Computed values

Within PBEsol, Rh3Ga [I4/mmm] is found to have a ΔHf of -0.34 eV atom⁻¹.
a (001)-oriented Cu2ZrS3 surface [C2/m] (6.4 Å slab) was studied in r2SCAN+rVV10, where its theoretical min. direct gap equals 0.600 eV.
A neutral In-on-Sb antisite in In4P3Sb [Pmm2] (32-atom cell) was studied in HSE06, where its theoretical largest eigenvalue gap in the neighborhood of the Fermi level equals 0.341 eV and its theoretical HOMO-LUMO energy gap ΔEHL equals 0.341 eV.
Within r2SCAN, a substitutional arsenic impurity at the nitrogen site in wurtzite BN (1 of 36 replaced) is found to have an energy of substitution of 9.90 eV.
Within PBEsol, CdGeN2 [Pna21] is found to have a theoretical min. direct gap of 1.060 eV.
A sheet of ZrSn2S6 [P-31m] (3L) was studied in HISS+SOC, where its theoretical min. direct gap equals 2.221 eV.
Within LDA, a substitutional rubidium impurity at the sodium site in K2Na2SeTe [P4mm] (1 of 8 replaced) is found to have a theoretical largest eigenvalue gap in the neighborhood of the Fermi level of 1.545 eV and a theoretical HOMO-LUMO energy gap ΔEHL of 1.545 eV.
Within HSE06, Ag2HgSnS2Se2 [P1] is found to have a theoretical VBM–CBM gap of 0.68 eV.
Pt4Ni4Ga [I4/mmm] was studied in PBEsol, where its density of states within about 0.2 eV of the Fermi energy equals 1.193 states/eV per atom, its spin polarization around the Fermi energy equals -22.22 %, its VRH shear modulus G equals 91.78 GPa, its VRH Young's modulus equals 244.5 GPa, its C11 equals 380.5 GPa and its C12 equals 150.1 GPa.
Within MACE-MPA-0 (machine-learned potential), a (110)-oriented Co2PtAl3 surface [P4/mmm] (7.9 Å slab) is found to have a surface energy γ of 1.58 J/m^2.
The (110) surface of MgSc2Ir [P4/mmm] (13.2 Å film) was studied in HSE06, where its theoretical VBM–CBM gap equals 0.00 eV.
a (010)-oriented SnGe4Si surface [Cm] (8.2 Å layer with hydrogen surface passivation) was studied in HSE12s, where its theoretical VBM–CBM gap equals 1.75 eV.
Within r2SCAN, Ga3BNAs3 [Cm] is found to have a ΔHf of -0.14 eV atom⁻¹.
Within PET-MAD-S 1.6+D3(BJ) (machine-learned potential), Zn2Si2PSb2As [C2] is found to have an average volume per atom of 23.2 Å^3/atom.
Within PBEsol, a neutral V vacancy in Ag2AuVS4 [I-42m] (32-atom cell) is found to have a density of states within about 0.4 eV of the Fermi energy of 0.509 states/eV per atom.
Within MACE-MPA-0 (machine-learned potential), a substitutional zirconium impurity at the scandium site (site 1 of 2) in YSc3Sb4 [Cmmm] (1 of 12 replaced) is found to have an energy of substitution of 0.56 eV.